Computed values

With ωB97M-V//ωB97X-D3(BJ), we obtain for gaseous FeI2(CO)2 (name: dicarbonyldiiodoiron) (remark: not checked against measurements; a ground state's spin is unsure; spin-contaminated) an adiabatic ionization energy (AIE) including structural rearrangement of the cation of 8.62 eV.
With B2GP-PLYP-D3(BJ)//ωB97X-D3(BJ), we obtain for gaseous Fe(dmbd) (name: (2,3-dimethylbutadiene)iron) (remark: not checked against measurements; spin-contaminated) an adiabatic IP of 6.13 eV.
Calculations on gaseous CI4 (name: tetraiodomethane) with ωB97M-V//ωB97X-D3(BJ) (remark: not checked against measurements) yield an adiabatic ionization energy (AIE) including structural rearrangement of the cation of 8.98 eV, an electron affinity (vertical) of 1.47 eV, an EA_ad of 2.07 eV and a negative-ion vertical detachment energy of 2.17 eV.
With ωB97M-V//ωB97X-D3(BJ), we obtain for gaseous SiH2I2 (name: diiodosilane) (remark: not checked against measurements) an adiabatic ionization energy (AIE) including structural rearrangement of the cation of 9.30 eV, an EA_ad of 1.12 eV and a negative-ion vertical detachment energy of 2.54 eV.
With r²SCAN-D4//ωB97X-D3(BJ), we obtain for gaseous GaHFCl (name: chlorofluorohydridogallium) (remark: not checked against measurements) an adiabatic IP of 11.43 eV, an EA_ad of 1.25 eV and a negative-ion vertical detachment energy of 2.42 eV.
Calculations on gaseous CuF(dmap) (name: (1-dimethylamino-2-propoxo)fluorocopper) with ωB97M-V//ωB97X-D3(BJ) (remark: not checked against measurements; a ground state's spin is unsure; the ion is at best metastable) yield an adiabatic IP of 8.61 eV.
Calculations on gaseous HCNH (name: iminomethyl radical) with B2GP-PLYP-D3(BJ)//ωB97X-D3(BJ) yield an adiabatic IP of 7.02 eV and an EA_ad of 0.28 eV.
With ωB97M-V//ωB97X-D3(BJ), we obtain for gaseous InCl(NC4H8) (name: chloro(pyrrolidino)indium) (remark: not checked against measurements) an adiabatic ionization energy (cation is a weakly bound complex of fragments) of 4.92 eV.
Calculations on gaseous SeH(OtBu) (name: (tert-butoxo)hydridoselenium) with PBE0-D3(BJ)//ωB97X-D3(BJ) (remark: not checked against measurements; the ion is at best metastable) yield an adiabatic IP of 8.13 eV.
With B2GP-PLYP-D3(BJ)//ωB97X-D3(BJ), we obtain for gaseous Si(GeH3)Cl3 (name: trichloro(germyl)silane) (remark: not checked against measurements) an adiabatic IP of 9.55 eV, an EA_ad of 0.58 eV and a negative-ion vertical detachment energy of 2.74 eV.
Calculations on gaseous CClBr2 (name: dibromochloromethyl radical) with PBE0-D3(BJ)//ωB97X-D3(BJ) yield an adiabatic IP of 7.90 eV.
With PBE0-D3(BJ)//ωB97X-D3(BJ), we obtain for gaseous ZrCl(OH)3 (name: chlorotrihydroxozirconium) (remark: not checked against measurements; a structure keeps a stray imaginary mode) an adiabatic IP of 10.27 eV.
With ωB97M-V//ωB97X-D3(BJ), we obtain for gaseous MoMeF4 (name: tetrafluoro(methyl)molybdenum) (remark: not checked against measurements; a ground state's spin is unsure) an adiabatic IP of 9.40 eV.
With ωB97M-V//ωB97X-D3(BJ), we obtain for gaseous Cu(C2Me2) (name: (2-butyne)copper) (remark: not checked against measurements) an adiabatic IP of 5.59 eV.
Calculations on gaseous ZnMe(nPr) (name: methyl(propyl)zinc) with ωB97M-V//ωB97X-D3(BJ) (remark: not checked against measurements) yield an adiabatic IP of 8.39 eV.
Calculations on gaseous YF2 (name: yttrium difluoride) with PBE0-D3(BJ)//ωB97X-D3(BJ) yield an adiabatic IP of 6.49 eV.